First-principles data

low-density amorphous InGaZnO4 (5.24 g/cm³), 96 O atoms, defect-free quenched configuration #2; LAK on r²SCAN geometries (remark: such values missed their lab check; a learned potential made the glass); mean size of the quadrupole coupling C_Q of ¹⁷O (over all) 3.59 MHz; mean size of the quadrupole coupling C_Q of ¹⁷O (over the 55 bonded to 3 metals) 4.35 MHz; mean size of the quadrupole coupling C_Q of ¹⁷O (over the 41 bonded to 4 metals) 2.57 MHz